Simulation summary

crystal	system	method	remark	energy to transfer that O atom into the electrode [eV]
polar Pca2_1 Hf0.5Zr0.5O2(001) slab between the (0001) faces of two ruthenium electrodes shorted together	8 cation planes thick, ordered alloy, hcp Ru strained to fit the film, abrupt single-domain model, polarization counted from cubic fluorite, polarized from bottom to top, with one O moved from the film's outermost layer into the electrode at the bottom interface, one per 79 Å², neutral cell	LDA on r2SCAN+rVV10 geometries	the same calculation in r2SCAN+rVV10 missed its lab check; the electrode is strained by up to 5.9%	3.77